DFT results

[r2SCAN+U ΔSCF] KBBr4 (P4/nbm): E_CBM − E(Eu²⁺ 5d) = 1.32 eV